First-principles data

With hybrid DFT (HSE06), we obtain for InGa₂NAsP (Pm) (Pm order with 56% unlike pairs) (remark: doubtful: it includes the strain energy of another functional's geometry) an E − E(Pm order, 67% unlike pairs) of -1.143 meV/atom.
With vdW-DF3-opt1, we obtain for Hf2TiSSe5 (P3m1) (remark: doubtful: it includes the strain energy of another functional's geometry) an enthalpy of formation of -1.34 eV per atom.
With DFT (LDA), we obtain for SrVF₆ (Fm3̄m) a D(E) averaged from about 0.2 eV below to about 0.2 eV above EF of 0.995 states/eV per atom, a spin polarisation near the Fermi level of 100 % and a largest on-site spin moment of 0.919 Bohr magnetons.
With SevenNet-0 (machine-learned potential), we obtain for Sc₅Fe₄Cu (P4/mmm) an enthalpy of formation of -0.20 eV per atom.
Calculations on Ag₃VS₃Te (R3m) with DFT (PBEsol) yield an enthalpy of formation of -0.33 eV per atom.
Calculations on CoCu₃Ni₄ (P4/mmm) with PBEsol+DMFT yield a long-time d-shell moment in the paramagnet (maximum over sites) of 1.114 Bohr magnetons, a max. instantaneous d moment of 1.691 Bohr magnetons and a quasiparticle mass renormalization of 2.375.
With MACE-MPA-0 (machine-learned potential), we obtain for Fe₃N (P6̄m2) an elastic modulus C44 of 31.77 GPa, a Poisson's ratio νH in the Hill approximation of 0.341, an aggregate compressional wave velocity VP of 5.137 km/s, a transverse acoustic velocity vT in polycrystalline form of 2.524 km/s and an elastic Debye temperature θD of 394.9 K. Experimentally, Fe3N (ε, P6322) has a Poisson's ratio of 0.32.
Calculations on C₁₆Cl₈N₂ (P1̄) with DFT (LDA) yield a hole effective mass (harmonic mean over directions) of 5.451 m0.
With PET-OMAD-S (machine-learned potential), we obtain for ZnMgSe2 (Pmc21) (remark: without LO-TO splitting) an ω_max(Γ) of 287 cm^-1.
Calculations on Y₆In₂O (Fm3̄m) with LAK yield a D(E) averaged from about 0.2 eV below to about 0.2 eV above EF of 1.017 states/eV per atom.
Calculations on Ba₂HfOS₃ (Immm) (-1% biaxial strain in the (001) plane) with hybrid DFT (HSE06) yield a lattice parameter a of 4.073 Å, a b lattice parameter of 4.975 Å, a lattice parameter c of 16.30 Å, a mass per unit volume of 5.682 g/cm³, a mean nearest-neighbor separation of 2.577 Å and a min. O–1NN distance of 2.037 Å.
With PET-MAD-S 1.6 (machine-learned potential), we obtain for BaSrAg₂Au₂Sn₂Se₈ (P2) (+2% biaxial strain in the (001) plane) a volume of 28.4 Å^3/atom.